DFT results

| crystal | symmetry | system | functional | remark | result | experiment |
|---|---|---|---|---|---|---|
| TiC | Fm3̄m | vacancy-mediated migration of silver, substitutional on the C site, paired with a C vacancy, chemical potentials limited by the elemental phases or spontaneous vacancy formation, competing compounds neglected | PBEsol on r2SCAN geometries | the same calculation in r2SCAN missed its lab check; diffusion in real samples may be far faster | diffusion activation energy at the equilibrium vacancy concentration under Ti-rich conditions 2.86 eV; diffusion activation energy at the equilibrium vacancy concentration under C-rich conditions 3.53 eV | - |
| amorphous InGaZnO4 of low density (5.53 g/cm³) | - | O atom (neighbours Ga at 1.89 Å (which has 4 O), Ga at 1.91 Å (3 O), In at 2.12 Å (5 O); 3.04 Å from the defect) at an O vacancy (charge +1; the missing O was bonded to 1 Ga and 2 Zn; nearest metals Ga at 1.6 Å, Zn at 1.9 Å, Ga at 3.0 Å, Zn at 3.2 Å and Ga at 3.7 Å) | r2SCAN | a learned potential made the glass; this form is never the stable one in HSE06 | s-orbital spin population in the atom's PAW sphere 0.005 electrons; np↑ − np↓ within the atomic PAW sphere 0.048 electrons | - |
| bare W(110) substrate | - | ordered monolayer of the phosphonic acid C8H19O3P (R-PO(OH)2 → RPO3H* + ½ H2, R = octyl) | BEEF-vdW on rev-vdW-DF2 geometries | this kind of calculation missed its lab check | grafting density giving the lowest per-molecule energy (of 3.54, 4.04 and 4.72) 4.72 molecules/nm² | - |
| gaseous GaO | - | name: gallium monoxide | ωB97M-V//ωB97X-D3(BJ) | - | cation relaxation energy (E_relaxed − E_neutral geometry) -0.23 eV; E(anion//anion) − E(anion//neutral) 0.00 eV | - |
| polar orthorhombic (Pca21) ZrO₂ with Mn on 3.12% of the cation sites and compensating vacancies on 1.56% of the O sites | - | zero stress, single Zr₃₁MnO₆₃ SQS, single domain, axis 1 ∥ long axis, axis 3 ∥ P (fluorite reference) | HSE06 | not checked against measurements | C44 83 GPa; C55 75 GPa; C66 111 GPa | - |
| gaseous Sn(NMe2)2 | - | - | PBE0-D3(BJ) | - | permanent dipole moment 0.32 D; E_HOMO -5.69 eV; theoretical HOMO-LUMO separation 4.20 eV; E_ZPVE 427.7 kJ mol⁻¹; standard molar entropy at 298 K 421 J/(mol K); harmonic ν̃ of the most intense IR band 2965 1/cm | - |
| an O vacancy in a stack of amorphous Al2O3 between Mo(110) electrodes | - | 3.3 Å from the electrode's outer plane at interface 2, in the amorphous Al2O3, at a site bonded to 3 Al, 8.9×10¹³ per cm² | HSE06 | one site in one model; includes a wider rearrangement of the stack; another form of the defect shifts it differently; only its sign was checked against measurements | ΔΦe, positive for increasing effective work function -0.62 eV | - |
| amorphous oxide with a metal composition of In:Ga:Zn = 4:2:3 | - | O atom (bonded to 2 In and 2 Zn; 3.18 Å from the defect) at an O vacancy (charge +2; the missing O was bonded to 2 In, 1 Ga and 1 Zn; nearest metals Zn at 1.8 Å, Ga at 2.5 Å, In at 2.6 Å, In at 2.7 Å and Zn at 3.5 Å) | LAK on r2SCAN geometries | such values missed their lab check; a learned potential made the glass; the structure isn't a minimum in HSE06 | C_Q (e²qQ/h) of ¹⁷O -3.92 MHz | - |
| amorphous In-Ga-Zn oxide (In:Ga:Zn = 3:1:2) | - | O atom (bonded to 2 In and 1 Ga; to 3 In and 1 Ga without the defect; 1.92 Å from the defect) at an O vacancy (charge +2; the missing O was bonded to 2 In, 1 Ga and 1 Zn; nearest metals In at 2.1 Å, In at 2.3 Å, Ga at 2.4 Å, Zn at 2.9 Å and Ga at 3.3 Å) | r2SCAN | not checked against measurements; a learned potential made the glass; includes a lasting rearrangement of the glass; without the cell's charged background, about 0.2 eV higher per unit of positive charge; with the core hole its sign may differ | initial-state contribution to the O 1s binding energy shift from the average over O atoms in the defect-free film 0.48 eV; initial-state ΔBE(O 1s) vs. the same atom without the defect 0.23 eV | - |
| freestanding MgO thin film with (110) surfaces and 16 cation layers derived from the Fm-3m rocksalt structure | - | clean slab | r2SCAN+rVV10 | this method missed its lab check | relative change in interlayer spacing from the bulk value for cation layers 7 and 8 (layer 1 at the surface, mean of the two faces) -0.1 %; relative change in interlayer spacing from the bulk value for cation layers 8 and 9 (layer 1 at the surface, mean of the two faces) 0.1 % | - |
| amorphous oxide with a metal composition of In:Ga:Zn = 2:1:1 | - | O atom (bonded to 2 In and 1 Zn; to 3 In and 1 Zn without the defect; 2.22 Å from the defect) at an O vacancy (charge +2; the missing O was bonded to 4 In; nearest metals In at 2.1 Å, In at 2.5 Å, In at 2.6 Å, In at 2.7 Å and Zn at 3.6 Å) | r2SCAN | such values missed their lab check; a learned potential made the glass; the sign means little, as η is near 1 | C_Q (e²qQ/h) of ¹⁷O -2.67 MHz; quadrupolar asymmetry parameter ηQ 0.97 | - |
| a 5-atom Ru cluster on bare β-Si3N4(0001) | - | lowest form found, unreacted with the surface | PBEsol | the same calculation in r2SCAN+rVV10 missed its lab check; the surface is metastable, as it has a lower form | per-atom dissociation energy of the supported cluster into isolated adatoms 0.22 eV; energy cost of splitting off one atom as an isolated adatom -0.05 eV; energy per atom above the bulk-metal reference 1.42 eV; per-atom atomization energy of the supported cluster, to free atoms and the bare surface 6.35 eV; energy to split into supported clusters of 3 and 2 atoms -0.72 eV | - |
| reaction Ir(Me-amd)(CO)2* → Ir(Me-amd)(CO)* + CO* on Si-terminated IrSi(011) (axes b < a < c) | - | Me-amd: N,N'-dimethylacetamidinate | optB88-vdW//rev-vdW-DF2 | the same calculation in rev-vdW-DF2 missed its lab check | reaction barrier measured from the adsorbed reactant 0.53 eV; energy of the activated complex relative to the reactant in the gas phase -2.90 eV | - |
| bare Si(100) p(2×2) surface with tilted dimers | - | C atom (bonded to F and 2 C, and to Si of the surface; one of 2 alike) of intact adsorbed hexafluorobutadiene, surface concentration Γ = 0.85 nm⁻² | PBEsol ΔSCF on r2SCAN+rVV10 geometries | its lab check passed, but had no case like this | C 1s BE (vs. E_vac of the adsorbate-free surface, one-point calibration to experiment) 291.20 eV | - |
| amorphous SiO2 with 4.1 OH per nm² | - | reaction O-H* + MoOCl4 → O-MoOCl3* + HCl at a full inhibitor layer of trimethoxy(propyl)silane (bound by Si(nPr)(OMe)3 + H* → SiC5H13O2* + CH4O; 2.8 per nm²), 1.45 nm² cell, gas at 10 Pa | transition-state theory on rev-vdW-DF2//r2SCAN+rVV10 | not checked against measurements; one patch of a glass that a learned potential made; the slab has a lower form; with estimated vibrations | log10(net TOF / s⁻¹) at 250 °C, without competing reactions -25.7; log10(net TOF / s⁻¹) at 400 °C, without competing reactions -20.2; log10(net TOF / s⁻¹) at 550 °C, without competing reactions -16.7 | - |
| first intermediate in the cleavage of the Ge–Si bond of the SiGe cluster model Ge(SiH₃)(OH)₂-SiH₃ by OH⁻ in water | - | 3 further explicit waters, etchant at 1 mol/L, associative path; at this point: adduct | B3LYP-D4/C-PCM | - | r(Ge–Si_leaving) 2.399 Å | - |
| 4H-SiC | - | defect pair of fluorine on the carbon site and nitrogen on the carbon site, 4H polytype, charge -1, spin 1/2, on the hexagonal site of C and the quasi-cubic site of C, about C1 symmetry, nucleus: N with 3 Si at 1.73 to 1.80 Å, part of the defect, 3.96 Å from the atom with the most spin | r2SCAN on HSE06 geometries | in a test radical the isotropic part was over 25% off the all-electron value | isotropic ¹⁴N hfcc 0.08 MHz; ¹⁴N anisotropic hyperfine constant b (A∥ = a + 2b) 0.11 MHz | - |
| baddeleyite-type HfO₂ | - | tantalum on the hafnium site, growth conditions chosen to minimise the dopant's formation energy, chemical potentials of -0.09 eV (Ta) and -2.83 eV (Hf) referenced to the elements | r2SCAN with HSE06 band edges | not converged with the cell's size; not checked against measurements | defect formation energy of the -2 charge state for EF at the valence band edge 11.32 eV | - |
| ZrAl3 | I4/mmm | (103) surface, outer planes as cut: Al/Al/Zr/Al at depths of 0.0/0.4/0.8/1.2 Å, axes: 4.0 × 4.0 × 17.3 Å | r2SCAN+rVV10//rev-vdW-DF2 | not checked against measurements | work function Φ 3.81 eV | ZrAl3 (phase not stated): work function = 3.31 eV (1400 K, approximate) |
| Ir(111), with a quarter layer of O in fcc hollows (2×2) | - | surface Ir atom (bonded to 9 Ir, and to P of the adsorbate; 1.1 Å below the adsorbate-free surface's top heavy atom) beside intact adsorbed PH3, coverage 0.98 per nm² | r2SCAN on r2SCAN+rVV10 geometries | at best metastable, as a reacted form is lower | ground-state QTAIM charge of Ir -0.15 e; Ir Bader charge (core-hole state, incl. hole charge) -0.30 e | - |
| SiCl₄* → SiCl₃* + Cl* on O-precovered, Si-terminated tetragonal MoSi₂(112) (12.1 O/nm²) | - | simulation cell of 1.24 nm² in the surface plane | harmonic transition-state theory on r2SCAN+rVV10//rev-vdW-DF2 | the same calculation in rev-vdW-DF2 missed its lab check on clean surfaces' barriers; the surface itself rearranges; the layer has a lower arrangement that the search missed; may include a further rebuilding of the surface | log10 of the forward rate coefficient in s⁻¹ at 200 °C -3.1; log10 of the forward rate coefficient in s⁻¹ at 300 °C -0.3; log10 of the forward rate coefficient in s⁻¹ at 400 °C 1.7 | - |
| reaction Co(Cp)* → Co* + (Cp)* on Si-terminated CoSi2(111) precovered with 16.1 Si per nm² | - | simulation cell of 1.12 nm² in the surface plane | optB88-vdW//rev-vdW-DF2 | this method puts whole depositions too far uphill | energy change of the surface reaction, each species adsorbed on its own 1.11 eV | - |
| the reaction CH2NH* → CH2* + NH* on Si-terminated NbSi2(10-12) | - | - | optB88-vdW//rev-vdW-DF2 | not checked against measurements; the surface itself rearranges | energy change of the surface reaction, each species adsorbed on its own -1.15 eV | - |
| alpha-Al2O3 | R-3c | interstitial N, charge 0, spin 1/2, about C1 symmetry, nucleus: Al with 6 O at 1.72 to 1.98 Å, 2.51 Å from the atom with the most spin | DD-PBE0 on HSE06 geometries | the isotropic part lacks core polarization | a_iso(²⁷Al) 12.3 MHz; ²⁷Al dipolar hyperfine coupling b (A∥ = a_iso + 2b) 3.11 MHz | - |
| reaction 3 IrCl(CO)3(g) + 13/4 Si2H6(g) → Ir3Si5(s) + 3/2 SiCl2(g) + 9 CO(g) + 39/4 H2(g) | - | - | RPBE//rev-vdW-DF2 | this method missed its lab check, putting depositions too far uphill | reaction energy (electronic) 0.77 eV; ΔG_rxn (200 °C, each gas at 1 bar) -7.94 eV; ΔG_rxn (300 °C, each gas at 1 bar) -9.56 eV; ΔG_rxn (400 °C, each gas at 1 bar) -11.19 eV | - |
| h-BN | P63/mmc | Mg on B's site | HSE06 | the host's gap may be too narrow; not checked against measurements | (0/+1) defect level above the top of the valence band 1.07 eV; (0/+1) defect level below the bottom of the conduction band 4.44 eV; (−1/0) defect level above the top of the valence band 2.00 eV; (−1/0) defect level below the bottom of the conduction band 3.51 eV | - |
| dissociative ionization of gaseous TiCl₃(NSi₂H₆) to TiCl₃⁺ + NSi₂H₆ + 2e⁻ by electron impact | - | - | ωB97M-V//ωB97X-D3(BJ) | not checked against measurements | thermochemical threshold at 0 K 12.73 eV | - |
| amorphous Ta₂O₅ with 4.7 OH groups per square nanometer | - | reaction O-H* + Ti(OiPr)4 → O-Ti(OiPr)3* + iPrOH (first ligand exchange), 1.27 nm² slab cell | transition-state theory on ωB97M-V//r2SCAN+rVV10 | r2SCAN+rVV10 missed its lab check on barriers; one patch of a glass that a learned potential made; the products lie above the transition state | log10 of the rate coefficient in s⁻¹ for crossing the barrier out of the adsorbed state at 100 °C 3.1; log10 of the rate coefficient in s⁻¹ for crossing the barrier out of the adsorbed state at 200 °C 5.1; log10 of the rate coefficient in s⁻¹ for crossing the barrier out of the adsorbed state at 300 °C 6.5; log10 of the rate coefficient in s⁻¹ for crossing the barrier out of the adsorbed state at 400 °C 7.4 | - |
| TaSi₂ | P6₂22 | Ti impurity, element-rich limits at μi = μi(pure element) or where a vacancy formation energy reaches zero, other compounds neglected | PBEsol on r2SCAN geometries | the same calculation in r2SCAN missed its lab check; this route is in doubt | activation energy for Ta-vacancy-mediated diffusion at equilibrium under Ta-rich conditions, referenced to the most stable site 8.84 eV; equilibrium activation energy Q for diffusion via Ta vacancies in the Si-rich limit, measured from its lowest-energy site 7.10 eV | - |
| amorphous oxide with a metal composition of In:Ga:Zn = 5:1:6 | - | O atom (bonded to 2 In and 1 Ga; 3.99 Å from the defect) at an O vacancy (charge +2; the missing O was bonded to 4 In; nearest metals In at 1.7 Å, In at 2.1 Å, In at 2.3 Å, In at 2.5 Å and Zn at 3.2 Å) | LAK on r2SCAN geometries | such values missed their lab check; a learned potential made the glass; includes a lasting rearrangement of the glass | C_Q (e²qQ/h) of ¹⁷O 3.42 MHz | - |
| substitutional Zr at the Al site of the Σ5 (310)[001] symmetric tilt grain boundary in CsCl-type NiAl | - | substitutional at the most compressed Al site, one solute per 0.78 nm² | r2SCAN | not checked against measurements | solute binding energy relative to a substitutional site in bulk NiAl, negative if bound -0.22 eV | - |
| gaseous [Au(triaz)]2 | - | triaz: 1,3-diisopropyltriazenido | ωB97M-V//PBE0-D3(BJ) | - | ground-state spin multiplicity 1 | - |